First-principles data

## BN [F-43m], Ni on B's site, charge 0, spin 3/2, about Td symmetry, nucleus: B with 4 N at 1.53 to 1.58 Å, 2.6 Å from the atom with the most spin, mean of 12 alike
PBEsol on HSE06 geometries results
remark: the sign means little, as η is near 1
quadrupole coupling eQVzz/h of ¹¹B: 0.20 MHz